According to scalar-relativistic ωB97M-V, an isolated system of one neutral chlorine atom and one neutral yttrium atom (lowest electronic state found, head-on collision, by centre-of-mass energy) (remark: not checked against measurements) has a minimum interatomic separation R_min in a collision at 1000 eV of 0.538 Å and a minimum interatomic separation R_min in a collision at 3000 eV of 0.3655 Å.
At the scalar-relativistic LDA level, an isolated pair of neutral Al and Pt atoms (lowest electronic state found, head-on collision, by centre-of-mass energy) (remark: not checked against measurements; lacks spin-orbit coupling, which matters here) shows a minimum interatomic separation R_min in a collision at 1 eV of 1.617 Å, a minimum interatomic separation R_min in a collision at 3 eV of 1.565 Å, a minimum interatomic separation R_min in a collision at 10 eV of 1.443 Å, a minimum interatomic separation R_min in a collision at 30 eV of 1.265 Å and a minimum interatomic separation R_min in a collision at 100 eV of 1.026 Å.
According to scalar-relativistic Hartree-Fock, an isolated system of one neutral cobalt atom and one neutral thallium atom (lowest electronic state found, head-on collision, by centre-of-mass energy) (remark: not checked against measurements) has a minimum interatomic separation R_min in a collision at 300 eV of 0.896 Å, a minimum interatomic separation R_min in a collision at 1000 eV of 0.661 Å and a minimum interatomic separation R_min in a collision at 3000 eV of 0.484 Å.
At the scalar-relativistic ωB97M-V level, an isolated system of one neutral beryllium atom and one neutral molybdenum atom (lowest electronic state found, head-on collision, by centre-of-mass energy) (remark: not checked against measurements) shows a minimum interatomic separation R_min in a collision at 1000 eV of 0.3528 Å and a minimum interatomic separation R_min in a collision at 3000 eV of 0.211 Å.
According to scalar-relativistic r2SCAN, an isolated pair of neutral Tl and Pb atoms (lowest electronic state found, head-on collision, by centre-of-mass energy) (remark: not checked against measurements; lacks spin-orbit coupling, which matters here) has a minimum interatomic separation R_min in a collision at 1 eV of 2.213 Å, a minimum interatomic separation R_min in a collision at 3 eV of 2.086 Å, a minimum interatomic separation R_min in a collision at 10 eV of 1.861 Å, a minimum interatomic separation R_min in a collision at 30 eV of 1.617 Å and a minimum interatomic separation R_min in a collision at 100 eV of 1.337 Å.
At the scalar-relativistic LDA level, an isolated system of one neutral iridium atom and one neutral mercury atom (lowest electronic state found, head-on collision, by centre-of-mass energy) (remark: not checked against measurements) shows a minimum interatomic separation R_min in a collision at 300 eV of 1.030 Å, a minimum interatomic separation R_min in a collision at 1000 eV of 0.787 Å and a minimum interatomic separation R_min in a collision at 3000 eV of 0.594 Å.
According to scalar-relativistic LDA, an isolated system of one neutral carbon atom and one neutral zirconium atom (lowest electronic state found, head-on collision, by centre-of-mass energy) (remark: not checked against measurements) has a minimum interatomic separation R_min in a collision at 1 eV of 1.282 Å, a minimum interatomic separation R_min in a collision at 3 eV of 1.245 Å, a minimum interatomic separation R_min in a collision at 10 eV of 1.153 Å, a minimum interatomic separation R_min in a collision at 30 eV of 1.012 Å, a minimum interatomic separation R_min in a collision at 100 eV of 0.807 Å and a minimum interatomic separation R_min in a collision at 300 eV of 0.601 Å.
According to scalar-relativistic PBE0, an isolated pair of neutral Sb and Xe atoms (lowest electronic state found, head-on collision, by centre-of-mass energy) (remark: not checked against measurements) has a minimum interatomic separation R_min in a collision at 1000 eV of 0.746 Å and a minimum interatomic separation R_min in a collision at 3000 eV of 0.535 Å.
According to scalar-relativistic MP2, an isolated system of one neutral silver atom and one neutral tin atom (lowest electronic state found, head-on collision, by centre-of-mass energy) (remark: not checked against measurements) has a minimum interatomic separation R_min in a collision at 1 eV of 2.007 Å, a minimum interatomic separation R_min in a collision at 3 eV of 1.900 Å, a minimum interatomic separation R_min in a collision at 10 eV of 1.712 Å, a minimum interatomic separation R_min in a collision at 30 eV of 1.490 Å, a minimum interatomic separation R_min in a collision at 100 eV of 1.227 Å and a minimum interatomic separation R_min in a collision at 300 eV of 0.974 Å.
According to scalar-relativistic Hartree-Fock, an isolated system of one neutral iron atom and one neutral tungsten atom (lowest electronic state found, head-on collision, by centre-of-mass energy) (remark: not checked against measurements) has a minimum interatomic separation R_min in a collision at 300 eV of 0.844 Å, a minimum interatomic separation R_min in a collision at 1000 eV of 0.639 Å and a minimum interatomic separation R_min in a collision at 3000 eV of 0.4629 Å.
At the scalar-relativistic ωB97M-V level, an isolated system of one neutral carbon atom and one neutral argon atom (lowest electronic state found, head-on collision, by centre-of-mass energy) (remark: not checked against measurements) shows a minimum interatomic separation R_min in a collision at 1 eV of 1.787 Å, a minimum interatomic separation R_min in a collision at 3 eV of 1.489 Å, a minimum interatomic separation R_min in a collision at 10 eV of 1.202 Å, a minimum interatomic separation R_min in a collision at 30 eV of 0.977 Å, a minimum interatomic separation R_min in a collision at 100 eV of 0.743 Å and a minimum interatomic separation R_min in a collision at 300 eV of 0.510 Å.
At the scalar-relativistic PBE0 level, an isolated system of one neutral sodium atom and one neutral indium atom (lowest electronic state found, head-on collision, by centre-of-mass energy) (remark: not checked against measurements) shows a minimum interatomic separation R_min in a collision at 1 eV of 2.183 Å, a minimum interatomic separation R_min in a collision at 3 eV of 1.922 Å, a minimum interatomic separation R_min in a collision at 10 eV of 1.561 Å, a minimum interatomic separation R_min in a collision at 30 eV of 1.268 Å, a minimum interatomic separation R_min in a collision at 100 eV of 0.992 Å and a minimum interatomic separation R_min in a collision at 300 eV of 0.741 Å.
According to scalar-relativistic ωB97M-V, an isolated system of one neutral rhodium atom and one neutral antimony atom (lowest electronic state found, head-on collision, by centre-of-mass energy) (remark: not checked against measurements) has a minimum interatomic separation R_min in a collision at 1000 eV of 0.712 Å and a minimum interatomic separation R_min in a collision at 3000 eV of 0.514 Å.
According to scalar-relativistic MP2, an isolated system of one neutral vanadium atom and one neutral germanium atom (lowest electronic state found, head-on collision, by centre-of-mass energy) (remark: not checked against measurements; less sure, as one determinant describes the pair poorly) has a minimum interatomic separation R_min in a collision at 30 eV of 1.257 Å.
According to scalar-relativistic PBE0, an isolated system of one neutral boron atom and one neutral germanium atom (lowest electronic state found, head-on collision, by centre-of-mass energy) (remark: not checked against measurements) has a minimum interatomic separation R_min in a collision at 1000 eV of 0.3387 Å and a minimum interatomic separation R_min in a collision at 3000 eV of 0.2054 Å.
According to scalar-relativistic PBE0, an isolated system of one neutral cobalt atom and one neutral xenon atom (lowest electronic state found, head-on collision, by centre-of-mass energy) (remark: not checked against measurements) has a minimum interatomic separation R_min in a collision at 1000 eV of 0.627 Å and a minimum interatomic separation R_min in a collision at 3000 eV of 0.4508 Å.
At the scalar-relativistic CCSD(T) level, an isolated system of one neutral carbon atom and one neutral scandium atom (lowest electronic state found, head-on collision, by centre-of-mass energy) (remark: not checked against measurements) shows a minimum interatomic separation R_min in a collision at 1000 eV of 0.3239 Å and a minimum interatomic separation R_min in a collision at 3000 eV of 0.1956 Å.
According to scalar-relativistic LDA, an isolated system of one neutral xenon atom and one neutral lead atom (lowest electronic state found, head-on collision, by centre-of-mass energy) (remark: not checked against measurements) has a minimum interatomic separation R_min in a collision at 300 eV of 1.058 Å, a minimum interatomic separation R_min in a collision at 1000 eV of 0.791 Å and a minimum interatomic separation R_min in a collision at 3000 eV of 0.579 Å.
According to scalar-relativistic PBE0, an isolated system of one neutral iron atom and one neutral lutetium atom (lowest electronic state found, head-on collision, by centre-of-mass energy) (remark: not checked against measurements) has a minimum interatomic separation R_min in a collision at 1 eV of 1.770 Å, a minimum interatomic separation R_min in a collision at 3 eV of 1.644 Å, a minimum interatomic separation R_min in a collision at 10 eV of 1.448 Å, a minimum interatomic separation R_min in a collision at 30 eV of 1.255 Å, a minimum interatomic separation R_min in a collision at 100 eV of 1.031 Å and a minimum interatomic separation R_min in a collision at 300 eV of 0.831 Å.
At the scalar-relativistic MP2 level, an isolated system of one neutral argon atom and one neutral cobalt atom (lowest electronic state found, head-on collision, by centre-of-mass energy) (remark: not checked against measurements) shows a minimum interatomic separation R_min in a collision at 1 eV of 2.014 Å, a minimum interatomic separation R_min in a collision at 30 eV of 1.169 Å, a minimum interatomic separation R_min in a collision at 100 eV of 0.897 Å, a minimum interatomic separation R_min in a collision at 300 eV of 0.691 Å and a minimum interatomic separation R_min in a collision at 1000 eV of 0.4887 Å.
At the scalar-relativistic CCSD(T) level, an isolated system of one neutral chromium atom and one neutral osmium atom (lowest electronic state found, head-on collision, by centre-of-mass energy) (remark: not checked against measurements; lacks spin-orbit coupling, which matters here; less sure, as one determinant describes the pair poorly) shows a minimum interatomic separation R_min in a collision at 1 eV of 1.624 Å, a minimum interatomic separation R_min in a collision at 3 eV of 1.552 Å and a minimum interatomic separation R_min in a collision at 10 eV of 1.423 Å.
According to scalar-relativistic LDA, an isolated system of one neutral gallium atom and one neutral hafnium atom (lowest electronic state found, head-on collision, by centre-of-mass energy) (remark: not checked against measurements; lacks spin-orbit coupling, which matters here) has a minimum interatomic separation R_min in a collision at 1 eV of 1.910 Å, a minimum interatomic separation R_min in a collision at 3 eV of 1.807 Å, a minimum interatomic separation R_min in a collision at 10 eV of 1.604 Å, a minimum interatomic separation R_min in a collision at 30 eV of 1.372 Å and a minimum interatomic separation R_min in a collision at 100 eV of 1.107 Å.
At the scalar-relativistic MP2 level, an isolated system of one neutral rubidium atom and one neutral silver atom (lowest electronic state found, head-on collision, by centre-of-mass energy) (remark: not checked against measurements) shows a minimum interatomic separation R_min in a collision at 1 eV of 2.116 Å, a minimum interatomic separation R_min in a collision at 3 eV of 1.952 Å, a minimum interatomic separation R_min in a collision at 10 eV of 1.695 Å, a minimum interatomic separation R_min in a collision at 30 eV of 1.436 Å, a minimum interatomic separation R_min in a collision at 100 eV of 1.152 Å and a minimum interatomic separation R_min in a collision at 300 eV of 0.915 Å.
According to scalar-relativistic MP2, an isolated system of one neutral beryllium atom and one neutral arsenic atom (lowest electronic state found, head-on collision, by centre-of-mass energy) (remark: not checked against measurements) has a minimum interatomic separation R_min in a collision at 1 eV of 1.608 Å, a minimum interatomic separation R_min in a collision at 3 eV of 1.487 Å, a minimum interatomic separation R_min in a collision at 10 eV of 1.260 Å, a minimum interatomic separation R_min in a collision at 30 eV of 0.990 Å, a minimum interatomic separation R_min in a collision at 100 eV of 0.707 Å and a minimum interatomic separation R_min in a collision at 300 eV of 0.506 Å.
According to scalar-relativistic ωB97M-V, an isolated system of one neutral chlorine atom and one neutral vanadium atom (lowest electronic state found, head-on collision, by centre-of-mass energy) (remark: not checked against measurements) has a minimum interatomic separation R_min in a collision at 1 eV of 1.627 Å, a minimum interatomic separation R_min in a collision at 3 eV of 1.559 Å, a minimum interatomic separation R_min in a collision at 10 eV of 1.407 Å, a minimum interatomic separation R_min in a collision at 30 eV of 1.196 Å, a minimum interatomic separation R_min in a collision at 100 eV of 0.922 Å and a minimum interatomic separation R_min in a collision at 300 eV of 0.703 Å.
According to scalar-relativistic CCSD(T), an isolated system of one neutral silver atom and one neutral bismuth atom (lowest electronic state found, head-on collision, by centre-of-mass energy) (remark: not checked against measurements; lacks spin-orbit coupling, which matters here) has a minimum interatomic separation R_min in a collision at 1 eV of 2.097 Å, a minimum interatomic separation R_min in a collision at 3 eV of 1.983 Å, a minimum interatomic separation R_min in a collision at 10 eV of 1.782 Å, a minimum interatomic separation R_min in a collision at 30 eV of 1.554 Å and a minimum interatomic separation R_min in a collision at 100 eV of 1.282 Å.
At the scalar-relativistic r2SCAN level, an isolated system of one neutral aluminum atom and one neutral rhenium atom (lowest electronic state found, head-on collision, by centre-of-mass energy) (remark: not checked against measurements) shows a minimum interatomic separation R_min in a collision at 300 eV of 0.786 Å, a minimum interatomic separation R_min in a collision at 1000 eV of 0.555 Å and a minimum interatomic separation R_min in a collision at 3000 eV of 0.3859 Å.
According to scalar-relativistic PBE0, an isolated system of one neutral neon atom and one neutral potassium atom (lowest electronic state found, head-on collision, by centre-of-mass energy) (remark: not checked against measurements) has a minimum interatomic separation R_min in a collision at 1 eV of 2.022 Å, a minimum interatomic separation R_min in a collision at 3 eV of 1.751 Å, a minimum interatomic separation R_min in a collision at 10 eV of 1.450 Å, a minimum interatomic separation R_min in a collision at 30 eV of 1.147 Å, a minimum interatomic separation R_min in a collision at 100 eV of 0.811 Å and a minimum interatomic separation R_min in a collision at 300 eV of 0.592 Å.
At the scalar-relativistic MP2 level, an isolated system of one neutral cesium atom and one neutral lead atom (lowest electronic state found, head-on collision, by centre-of-mass energy) (remark: not checked against measurements) shows a minimum interatomic separation R_min in a collision at 300 eV of 1.066 Å, a minimum interatomic separation R_min in a collision at 1000 eV of 0.796 Å and a minimum interatomic separation R_min in a collision at 3000 eV of 0.582 Å.
According to scalar-relativistic MP2, an isolated system of one neutral sulfur atom and one neutral zinc atom (lowest electronic state found, head-on collision, by centre-of-mass energy) (remark: not checked against measurements) has a minimum interatomic separation R_min in a collision at 1 eV of 1.634 Å, a minimum interatomic separation R_min in a collision at 3 eV of 1.545 Å, a minimum interatomic separation R_min in a collision at 10 eV of 1.377 Å, a minimum interatomic separation R_min in a collision at 30 eV of 1.163 Å, a minimum interatomic separation R_min in a collision at 100 eV of 0.901 Å and a minimum interatomic separation R_min in a collision at 300 eV of 0.693 Å.
According to scalar-relativistic PBE0, an isolated system of one neutral zinc atom and one neutral krypton atom (lowest electronic state found, head-on collision, by centre-of-mass energy) (remark: not checked against measurements) has a minimum interatomic separation R_min in a collision at 1000 eV of 0.596 Å and a minimum interatomic separation R_min in a collision at 3000 eV of 0.4138 Å.
At the scalar-relativistic LDA level, an isolated system of one neutral titanium atom and one neutral rubidium atom (lowest electronic state found, head-on collision, by centre-of-mass energy) (remark: not checked against measurements) shows a minimum interatomic separation R_min in a collision at 1000 eV of 0.559 Å and a minimum interatomic separation R_min in a collision at 3000 eV of 0.3861 Å.